First-principles data

Compound, Symmetry, System, Functional, Remark, Result
Nb2CuCS2, "P3m1, trigonal", at 5 gigapascals, AM05, -, mean density of states in a window of roughly ±0.2 eV centred on E_F 0.276 states/eV per atom
V5Pt, "P-1, triclinic", -, HSE06 hybrid DFT, -, mean atomic volume 13.2 Å³/atom
RbLiCdS2, "P3m1, trigonal", -, PET-MAD-S 1.6 (machine-learned potential), -, mean atomic volume 24.6 Å³/atom
Tl4Au4Se2TeS, "Imm2, orthorhombic", -, r2SCAN+SOC, -, CBM effective mass 0.37 m_e
Ba3Sc2Cu2O5S2, "I4/mmm, tetragonal", -2.25% strain applied along the [001] axis, r2SCAN+D3(BJ)-ATM, -, strain energy 1.992 meV/atom; applied uniaxial stress (σ > 0 for tension) -1.730 GPa
Mg2AgInSe4, "I-42m, tetragonal", +1.5% isotropic strain within the (100) plane, r2SCAN meta-GGA, without LO-TO splitting, highest Γ-point phonon frequency 277 cm-1
TiCu2Ag, P4mm, -, MACE-MPA-0 (machine-learned potential), -, formation enthalpy 0.03 eV/atom
CrSn2, "P6_222, hexagonal", -, HSE06 hybrid DFT, not the ground state, calculated bandgap energy 0.00 eV
β-bismuth tetratitanate, -, "+2% equibiaxial strain in (001), other strain components zero", DFT (PBEsol), without LO-TO splitting, highest Γ-point phonon frequency 854 cm-1
SrVF6, "R-3m, rhombohedral", -, AM05+SOC, -, magnetic moment per atom 0.12 μB per atom
Hf2N2Se, "P6_3/mmc, hexagonal", -, DFT-LDA, -, lowest zone-center optical phonon frequency (negative if imaginary) 55.37 cm-1; average electronic part of the relative permittivity 9.899; long-wavelength index of refraction (isotropic average) 3.146; n_e − n_o 0.106
Mo4TeSSe6, Cm, -, r2SCAN+rVV10, -, CBM effective mass 0.75 m_e
Sc2ZrCu3, "P4/mmm, tetragonal", -, r2SCAN+SOC, -, mean atomic volume 17.1 Å³/atom
γ-magnesium silver antimonide, -, -, HSE06 hybrid DFT, -, mean density of states in a window of roughly ±0.4 eV centred on E_F 0.116 states/eV per atom
MgHgTeSe, "Pmm2, orthorhombic", -, WC, -, max. Γ phonon freq. (computed cell) 272.2 cm-1
MoSi3C4, "P3m1, trigonal", -, MACE-MPA-0 (machine-learned potential), -, elastic constant C44 95.86 GPa; Voigt-Reuss-Hill Poisson ratio ν_VRH 0.245; aggregate compressional wave velocity V_P 8.959 km s⁻¹; polycrystalline shear wave velocity 5.207 km s⁻¹; θ_D from the mean sound velocity 773.1 K
Y2Se3, C2/m, "+3% biaxial strain in the (001) plane, other dimensions held", HSE06 hybrid DFT, -, lowest zone-center optical phonon frequency (negative if imaginary) 65.97 cm-1
AgZn2GaSe4, "I-42m, tetragonal", -2.4% strain applied along the [110] axis, PET-OMat-S+D3(BJ) (machine-learned potential), -, strain energy 2.699 meV/atom; applied uniaxial stress (σ > 0 for tension) -1.494 GPa
Mg2HfZrN4, "P2/m, monoclinic", +2.4% isotropic strain within the (010) plane, MS1, -, strain energy 16.39 meV/atom; half-trace of the in-plane stress tensor (compression negative) 9.871 GPa
RuSbAs, "P2_1/c, monoclinic", -, HSE03, -, calculated bandgap energy 0.00 eV
TiNiSi, C2/m, -, SevenNet-0 (machine-learned potential), -, Hill-averaged shear modulus G_H 33.40 GPa; Hill-averaged Young's modulus 93.84 GPa; Voigt-Reuss-Hill Poisson ratio ν_VRH 0.405; aggregate compressional wave velocity V_P 6.116 km s⁻¹; polycrystalline shear wave velocity 2.448 km s⁻¹; θ_D from the mean sound velocity 347.8 K
Bi2Ga2AlSb5, "R3m, rhombohedral", in the In2Ga2AlSb5 lattice, DFT (PBEsol), without LO-TO splitting, highest Γ-point phonon frequency 308 cm-1
CdPb2SSe2, Cmc21, -, DFT (PBEsol), -, formation enthalpy -0.51 eV/atom
BaPtGaSn2, "I4mm, tetragonal", -, HISS, -, mean atomic volume 24.9 Å³/atom